## orthorhombic CaVO₃ in Pnma, no. 62
r2SCAN+U results
remark: without LO-TO splitting
highest zone-center phonon: 743 cm⁻¹

## C38-type MnAlGe
DFT (r2SCAN) results
root-mean-square Fermi velocity: 4.85 10⁵ m/s
plasma frequency along a: 3.54 eV
plasma frequency along b: 3.54 eV
plasma frequency along c: 3.65 eV

## 2H-BaNiO₃ (10-10) surface in P6₃/mmc, no. 194
r2SCAN+U results
adsorption energy of H2O on a metal or metalloid ion: -0.95 eV
adsorption energy of NH3 on a metal or metalloid ion: -0.59 eV
adsorption energy of H2O on a metal or metalloid ion less that of NH3: -0.35 eV

## Cr3Si-type Nb₃Al
r2SCAN+rVV10 results
magnetic moment: 0.00 μB per atom

## Mg₂SeS in R3m, no. 160
r2SCAN+rVV10 results
magnetic moment: 0.00 μB per atom

## MgHg₂Cd₂Te₅ (magnesium mercury cadmium telluride) in I-4m2, no. 119, interstitial O atom
r2SCAN+rVV10 results
binding energy of one added O atom: 1.27 eV
volume that one added O atom takes up: 3.3 Å³
change of the cell's net moment with one O atom added: 0.00 μB

## GaSiO₃ in P1, no. 1
hybrid DFT (HSE06) results
calculated band gap: 4.59 eV

## In₄SnSe₄ (indium tin selenide) in Pa-3, no. 205
HSE06+D3 results
magnetic moment: 0.00 μB per atom

## Sc₁₆SnGe₁₅O₅₆ in R-3m, no. 166
DFT (r2SCAN) results
calculated band gap: 4.20 eV

## AlTi8Nb8Sb7O48 in P1, (1-10) surface
DFT (r2SCAN) results
surface energy: 0.86 J/m²

## Ca₈Y₇Bi₈SnSe₃₂ in C2/m, no. 12
HSEsol results
formation energy: -1.44 eV per atom

## K-Bi compound KBi₂ in Fd-3m, no. 227, (331) surface
r2SCAN+rVV10 results
surface energy: 0.34 J/m²

## PSe (101) surface in P2₁/c, no. 14
r2SCAN+rVV10 results
surface energy: 0.15 J/m²

## YSc2Sb in Cmcm
DFT-PBEsol results
formation energy: -0.69 eV per atom

## CaFeO2 in P-421m
DFT (r2SCAN) results
lowest optical vibration at Γ: 93 cm⁻¹

## antiperovskite Yb3SnO in Pm-3m
r2SCAN+rVV10 results
bulk modulus: 73 GPa